AlZn3Ca2 (Cm), (010) facet, 6.7 Å thick layer; DFT-PBEsol; density of states within about 0.2 eV of the Fermi level: 0.658 states/eV per atom
Co2Fe8Si (C2/m), (100) facet, 13.7 Å thick layer; hybrid DFT (HSE06); density of states within about 0.2 eV of the Fermi level: 0.256 states/eV per atom; spin polarisation near the Fermi level: -9.55 %; largest spin moment on one atom: 3.234 μB
Ti5ZrC6 (C2/m), (010) facet, 13.9 Å thick layer; HISS; density of states within about 0.2 eV of the Fermi level: 0.188 states/eV per atom
Cu3Ir (R-3m), (11-20) facet, 7.8 Å thick layer; DFT-PBEsol (remark: doubtful); density of states within about 0.2 eV of the Fermi level: 0.615 states/eV per atom
Ga2S2Te (R-3m), isolated sheet, number of layers: 1; DFT (LDA); density of states within about 0.2 eV of the Fermi level: 0.257 states/eV per atom
AlIrLa (P-62m), (10-10) facet, 12.2 Å thick layer; DFT-PBEsol; density of states within about 0.2 eV of the Fermi level: 0.740 states/eV per atom
AgIn5, (110) film, about 9 Å thick, with Zn for the outermost In; DFT (r2SCAN) (remark: doubtful); density of states within about 0.2 eV of the Fermi level: 0.367 states/eV per atom
AuPd2Y3Mg3 (P-62m), (10-10) facet, 6.4 Å thick layer; r²SCAN+SOC; density of states within about 0.2 eV of the Fermi level: 0.805 states/eV per atom
ZnAgAuPt (P4mm), (110) facet, 4.1 Å thick layer; r²SCAN+SOC (remark: doubtful); density of states within about 0.2 eV of the Fermi level: 0.526 states/eV per atom
NbTi4N4 (I4/m); r²SCAN+rVV10; density of states within about 0.2 eV of the Fermi level: 0.441 states/eV per atom
Mo3Nb2 (R-3m), (10-11) facet, 11.2 Å thick layer; HSEsol; density of states within about 0.2 eV of the Fermi level: 0.580 states/eV per atom
PtTi2ScN (I4/mcm); optB88-vdW; density of states within about 0.2 eV of the Fermi level: 0.463 states/eV per atom